First-principles data

InSb was studied in DFT-PBEsol, where its maximum zone-centre phonon frequency ω_max of the modelled cell equals 171.6 cm⁻¹.
RbKNaTiOF5 (space group Imm2, no. 44) was studied in DFT-r2SCAN, where its maximum zone-centre phonon frequency ω_max of the modelled cell equals 882.0 cm⁻¹.
LaBr2Cl (space group Cmcm, no. 63) was studied in SevenNet-l3i5 (machine-learned potential) (remark: doubtful: it relaxed to a cell whose proportions differ from the given one's by over 8%), where its maximum zone-centre phonon frequency ω_max of the modelled cell equals 218.5 cm⁻¹.
Ca2ScNbO6 (space group Fm-3m, no. 225) was studied in DFT-r2SCAN, where its maximum zone-centre phonon frequency ω_max of the modelled cell equals 902.8 cm⁻¹.
Within r²SCAN+D3(BJ), HfGe2N4 (space group I-42d, no. 122) is found to have a maximum zone-centre phonon frequency ω_max of the modelled cell of 829.1 cm⁻¹.
Within DFT-r2SCAN, rocksalt MgTe is found to have a maximum zone-centre phonon frequency ω_max of the modelled cell of 145.1 cm⁻¹.
Rb3ClI2 (space group Immm) was studied in DFT-PBEsol, where its maximum zone-centre phonon frequency ω_max of the modelled cell equals 114.4 cm⁻¹.
Sr3TiSn2O9 (space group P-3m1, no. 164) was studied in DFT-r2SCAN, where its maximum zone-centre phonon frequency ω_max of the modelled cell equals 833.2 cm⁻¹.
MgCd2Se3 (space group Cmc21) was studied in DFT-PBEsol, where its maximum zone-centre phonon frequency ω_max of the modelled cell equals 275.5 cm⁻¹.
ZnPbTe2 (space group P-4m2) was studied in DFT-r2SCAN, where its maximum zone-centre phonon frequency ω_max of the modelled cell equals 153.7 cm⁻¹.
Within PET-OMat-S (machine-learned potential), Pd3CoAg2 (space group P4/mmm, no. 123) is found to have a maximum zone-centre phonon frequency ω_max of the modelled cell of 220.8 cm⁻¹.
Within DFT-r2SCAN, BaCaAg2P2 (space group P-3m1, no. 164) is found to have a maximum zone-centre phonon frequency ω_max of the modelled cell of 286.8 cm⁻¹.
Within DFT-PBEsol, Na3LiH4Se4 (space group P1, no. 1) is found to have a maximum zone-centre phonon frequency ω_max of the modelled cell of 2297 cm⁻¹ and a ΔH_mix relative to LiHSe (Cc) and NaHSe (Cc) of 6.901 meV/atom.
Within DFT-HSE06, CaMg3H4N4 (space group P2, no. 3) is found to have a maximum zone-centre phonon frequency ω_max of the modelled cell of 3321 cm⁻¹.
In6PSb5 (space group C222, no. 21) was studied in DFT-r2SCAN, where its maximum zone-centre phonon frequency ω_max of the modelled cell equals 285.2 cm⁻¹.
ordered Sn0.75Ge0.25O (space group R3, no. 146) was studied in DFT-HSE06, where its maximum zone-centre phonon frequency ω_max of the modelled cell equals 496.5 cm⁻¹ and its ΔH_mix relative to SnO (P213) and GeO (P213) equals -4.722 meV/atom.
Within SevenNet-l3i5 (machine-learned potential), Zr2TiSn (space group P4/mmm, no. 123) is found to have a maximum zone-centre phonon frequency ω_max of the modelled cell of 168.4 cm⁻¹.
Within PET-MAD-S 1.6 (machine-learned potential), Au5Zn (space group P2/m) is found to have a maximum zone-centre phonon frequency ω_max of the modelled cell of 150.2 cm⁻¹.
Li2MgBr2Cl2 (space group Cmmm) was studied in DFT-r2SCAN, where its maximum zone-centre phonon frequency ω_max of the modelled cell equals 351.8 cm⁻¹ and its ΔH_mix relative to Li2MgBr4 (Cmmm) and Li2MgCl4 (Cmmm) equals 9.994 meV/atom.
Within DFT-r2SCAN, H4PF (space group P-43m, no. 215) is found to have a maximum zone-centre phonon frequency ω_max of the modelled cell of 2301 cm⁻¹.
Within r²SCAN+D3(BJ), Li2TeSeO6F2 (space group Cm, no. 8) is found to have a maximum zone-centre phonon frequency ω_max of the modelled cell of 998.6 cm⁻¹ and a ΔH_mix relative to LiSeO3F (C2/m) and LiTeO3F (C2/m) of 3.513 meV/atom.
Within DFT-HSE06, Mg2Hg4SeS5 (space group Cm) is found to have a maximum zone-centre phonon frequency ω_max of the modelled cell of 337.9 cm⁻¹ and a ΔH_mix relative to MgHg2S3 (Imm2) and MgHg2Se3 (Imm2) of 7.504 meV/atom.
Within r²SCAN+D3(BJ), CdHOF (space group Pmn21) is found to have a maximum zone-centre phonon frequency ω_max of the modelled cell of 3541 cm⁻¹.
LaYLuF3Br6 (space group Cm, no. 8) was studied in r²SCAN+D3(BJ)-ATM, where its maximum zone-centre phonon frequency ω_max of the modelled cell equals 499.2 cm⁻¹ and its ΔH_mix relative to YLu2F3Br6 (C2/m) and La2YF3Br6 (C2/m) equals 1.318 meV/atom.
Co2Ir2Sb4TeSe3 (space group P1, no. 1) was studied in DFT-HSE06, where its maximum zone-centre phonon frequency ω_max of the modelled cell equals 294.4 cm⁻¹ and its ΔH_mix relative to Ir4Sb4TeSe3 (R3) and Co4Sb4TeSe3 (R3) equals 4.109 meV/atom.
Within PET-MAD-S 1.6 (machine-learned potential), Zr5TaAl3C3 (space group Cm) is found to have a maximum zone-centre phonon frequency ω_max of the modelled cell of 618.5 cm⁻¹ and a ΔH_mix relative to Zr2AlC (R3m) and Ta2AlC (R3m) of -12.02 meV/atom.
Within DFT-r2SCAN, Rb3AgF4 (space group Immm, no. 71) is found to have a maximum zone-centre phonon frequency ω_max of the modelled cell of 331.9 cm⁻¹.
Within DFT-r2SCAN, K2Rb2SeTe (space group R3m, no. 160) is found to have a maximum zone-centre phonon frequency ω_max of the modelled cell of 111.2 cm⁻¹ and a ΔH_mix relative to Rb4SeTe (R-3m) and K4SeTe (R-3m) of 8.949 meV/atom.
Within DFT-PBEsol, Ba4Te3S (space group Pm-3m) is found to have a maximum zone-centre phonon frequency ω_max of the modelled cell of 119.0 cm⁻¹ and a ΔH_mix relative to BaTe (Fm-3m) and BaS (Fm-3m) of 61.00 meV/atom.
YW5 (space group P2/m, no. 10) was studied in PET-MAD-S 1.6 (machine-learned potential), where its maximum zone-centre phonon frequency ω_max of the modelled cell equals 259.9 cm⁻¹.
Within DFT-PBEsol, ordered Cd0.25Hg0.75Te (space group I-42m, no. 121) is found to have a maximum zone-centre phonon frequency ω_max of the modelled cell of 149.6 cm⁻¹.
Within DFT-r2SCAN, MgGeZn2SO3 (space group Pmm2, no. 25) is found to have a maximum zone-centre phonon frequency ω_max of the modelled cell of 644.4 cm⁻¹.